DFT results

hydroxylated monoclinic HfO$_2$($\bar{1}$11) slab carrying 2.3 terminal OH groups, 2.3 bridging OH groups and 2.3 H$_2$O molecules per square nanometer of surface, C atom (in C8H24N4Ta; bonded to 3 H and N; one of 8 alike) of the adsorbed product of the step O-H* + Ta(NMe2)5 → O-Ta(NMe2)4* + HNMe2, adsorbed at an areal density of 0.76/nm²
functional: r2SCAN ΔSCF on r2SCAN+rVV10 geometries
remark: not checked against measurements; the product may have lower forms
ΔBE(C 1s) referenced to C with 3 H neighbors and one N neighbor in gaseous Ta(NMe2)5: -0.64 eV
initial-state part of the C 1s shift (relative to C bonded to 3 H and N in gaseous Ta(NMe2)5): 0.34 eV
final-state (screening) part of the C 1s shift (relative to C bonded to 3 H and N in gaseous Ta(NMe2)5): -0.98 eV

Al$_2$O$_3$ film on the Si(001) substrate, O atom (bonded to 3 Al at 1.82 to 2.11 Å; 4.7 Å from the defect's centre; 6.7 Å into the amorphous Al2O3 from the interface) at an O vacancy (charge +2; 3.8 Å into the amorphous Al2O3 from the interface) in a stack
functional: hybrid DFT (HSE06)
remark: one small model of the interface; includes a wider rearrangement of the stack; an unsure alignment
ground-state IAO charge of O: -0.86 e

the reaction BH3* → BH2* + H* on Ru(0001) precovered with 11.8 O per nm², 1.02 nm² cell
functional: rev-vdW-DF2
remark: this method missed its lab check on clean surfaces' barriers
forward activation barrier from the adsorbed reactant: 0.15 eV
E$_a$,rev (from separately adsorbed products): 0.21 eV
change in transition-state energy from the clean surface, with both energies relative to the gas: 1.38 eV

HF attack on a Zr(OH)$_2$F-OZr(OH)$_3$ cluster representing ZrO$_2$ with Zr–O bond rupture in aqueous medium, plus 3 explicit H2O, etchant conc. 1 M, route beginning with attachment of the incoming group to the metal
functional: ωB97M-V/SMD//B3LYP-D4
remark: this method missed its lab check; includes the metal's uptake of water; the metal may hold too few waters; forms with a further bridge, which can be much lower, were left out
ΔG of TS1 for Zr-F bond formation at 25 °C with respect to the separate reactants: -58.3 kJ mol⁻¹
relative Gibbs energy of intermediate 1 (bond intact, new group other than H2O on the metal center, 25 °C, separated reactants = 0): -130.2 kJ mol⁻¹
ΔG(TS2, 2 H transfers) vs. separated reactants at 25 °C: -70.6 kJ mol⁻¹
G$_{rel}$ of intermediate 2 after coordination of a new non-water ligand to the metal and before bond cleavage (25 °C, reference: separated reactants): -135.1 kJ mol⁻¹
G(TS3, Zr-O breaking) − ΣG(isolated reactants) at 25 °C: -84.7 kJ mol⁻¹